Calculated properties

When an O vacancy holding one H (charge 0; as H on metal; the missing O was bonded to 1 In, 1 Ga and 1 Zn; nearest metals Ga at 2.0 Å, In at 2.0 Å, Zn at 2.1 Å, Zn at 2.8 Å and Ga at 3.0 Å) in amorphous InGaZnO₄ cooled from the melt at 3 K/ps is calculated with HSE06 on r²SCAN geometries (remark: not checked against measurements; a learned potential made the glass; it may ionize in a larger cell; this form is never the stable one in HSE06), the standard deviation of the whole ESR pattern from In, Ga and H hyperfine splittings is 188.3 mT, the standard deviation of the whole ESR pattern from In, Ga and H hyperfine splittings (without the nucleus that adds most) is 63.8 mT and the participation ratio of the spin (as a share of a cell of about 170 atoms) is 0.048.
We ran RPBE-D3//r²SCAN+rVV10 on SiH3(NMe2) adsorbed on fluorinated wurtzite ZnO(10-10), with 11.9 F per nm² (coverage 0.75 per nm², reacted: split into SiC2H8N (on O) and H (on Zn), 1 Si-H bond opened) (remark: not checked against measurements; the surface is metastable, as it has a lower form; other products may be lower) and found that its reactive adsorption energy from the gas (negative if exothermic) is -1.20 eV.